Calculated properties

Task: estimate the HSE06 result for Ca2LaGaN (P4/mmm).
Answer: density of states within about 0.2 eV of the Fermi level 0.777 states/eV per atom, shear modulus (Hill average) 34.95 GPa, Young's modulus (Hill average) 86.75 GPa, elastic constant C11 88.46 GPa, elastic constant C12 16.33 GPa and elastic constant C13 52.85 GPa

Task: estimate the PBEsol result for CrB-type YGe (+1.2% shear, axes [010] and [100]).
Answer: density of states within about 0.2 eV of the Fermi level 0.492 states/eV per atom, mean Fermi velocity 4.628 10⁵ m/s, energy relative to the unstrained cell 0.538 meV/atom and shear stress 0.649 GPa